Calculated properties

crystal	space group	case	functional	remark	result	measured
tetragonal AgTa₂Sb₃	P4̄m2	-	PBEsol	-	lattice constant a 3.833 Å; lattice constant c 8.311 Å	-
NbSSe	P3m1	neutral S vacancy (site 1 of 4), 36-atom cell	r2SCAN	doubtful	density of states within about 0.4 eV of the Fermi level 0.643 states/eV per atom	-
zinc-blende InP	F-43m	(110) surface, 4.2 Å film	HSE06@PBE	-	theoretical smallest direct gap 2.476 eV	bulk InP (cubic (-43m), F-43m): band gap = 1.35 eV
rock-salt ZnO	Fm-3m	(001) surface, 6.4 Å film	rSCAN	doubtful: it includes the strain energy of another functional's geometry	surface energy 0.86 J/m²	-
orthorhombic HfTi₂N₃	Immm	-	PET-OMAD-S (machine-learned potential)	-	shear modulus (Hill average) 149.9 GPa; Young's modulus (Hill average) 376.2 GPa	-
Ta2NbRu3	P4/mmm	(110) surface, 4.3 Å film	PW91	-	work function 4.09 eV	-
trigonal TiSeTe	P3m1	2D sheet, 1 layer thick	r2SCAN+rVV10	-	density of states within about 0.2 eV of the Fermi level 0.387 states/eV per atom	-
hexagonal ordered W₀.₅Mo₀.₅S₂	P6̄m2	bismuth incorporated on the molybdenum sublattice (Bi_{Mo}), 1 of 4 replaced	PBE	doubtful	net spin moment of the cell 0.000 μB; largest spin moment on one atom 0.000 μB	-
orthorhombic tungsten diphosphide (WP₂)	Cmc2₁	(010) surface, film thickness 16.7 Å	PBEsol	-	density of states within about 0.2 eV of the Fermi level 0.325 states/eV per atom	-
cubic KLaHfTiO₆	F4̄3m	-	rSCAN	-	theoretical band gap 2.86 eV	-
monoclinic ordered Hf₀.₅Zr₀.₅O₂	C2/m	neutral missing zirconium atom (V_{Zr}), 36-site supercell, all Δμ = 0 relative to the elemental phases	PBEsol	-	defect formation energy 17.99 eV	-
cobalt metal (Co)	-	film, in (110) orientation,, thickness ≈ 9 Å, Fe substituted for the outermost Co	PBEsol	-	net moment 1.99 μB per atom	-